Computed values

compound & space group & case & theory & remark & CBM effective mass [m0] & lab value \\
\hline
monoclinic yttrium orthoniobate & - & +3.38% shear deformation between [100] and [010] & DFT-PBEsol & doubtful & 1.34 & - \\
elemental silicon & C2/m & +3.6% equibiaxial strain in (010) & GFN1-xTB (tight binding) & - & 0.38 & unstrained Si (phase not stated): electron mass = 0.19 m_e (lowest value of the anisotropic mass) \\